First-principles data

Crystal, Symmetry, System, Theory, Remark, Result
Li2SiS3, Cmc21, at 4 GPa, r²SCAN+D3(BJ), without LO-TO splitting, highest optical phonon frequency at Γ 623 1/cm
HfW3B4, Pmm2, -, rev-vdW-DF2, doubtful: it includes the strain energy of another functional's geometry, formation energy from the elements -0.55 eV per atom
K2MgBrClI2, Immm, -, DFT (PBEsol), doubtful: the cell and its end members may not have kept one structure, mixing energy relative to K2MgCl2I2 and K2MgBr2I2 in the I4/mmm structure 0.935 meV per atom
ZrAuZn2, Fm-3m, -, DFT (PBEsol), -, B0 136 GPa
L12 TiIr3, Pm-3m, biaxially strained by -1% in the (001) plane, HSE06 hybrid DFT, without LO-TO splitting, highest optical phonon frequency at Γ 216 1/cm
CsLiCdO2, C2/m, -, DFT (PBEsol), -, "calculated direct gap Eg,dir 1.667 eV"
RbYS2, P63/mmc, +2.25% biaxial strain in the (10-10) plane, DFT-LDA, -, lowest zone-centre optic mode frequency (negative when imaginary) 45.90 1/cm
ZnAl4Sb4S, R3m, +3.38% shear strain between [0001] and [1-100], r2SCAN meta-GGA, without LO-TO splitting, highest optical phonon frequency at Γ 438 1/cm
Pt2Ga2Al, P-3m1, -, GAM, -, formation energy from the elements -0.61 eV per atom
CsClF6, R-3, -, DD-RSH-CAM+SOC, -, "calculated direct gap Eg,dir 7.030 eV"
Mg6LaTi, P4/mmm, -, DFT (PBEsol), not the ground state; without LO-TO splitting, highest optical phonon frequency at Γ 277 1/cm
TaIr2Cu, P4/mmm, using the TaCo2Cu cell parameters, SG4, -, ρλ along the c-axis 26.66 10⁻¹⁶ Ω m²